Calculated properties

crystal  case  method  electron work function [eV]
Zr3Ag5  (110) film, about 7 Å thick, with Au for the outermost Ag  MS1  4.2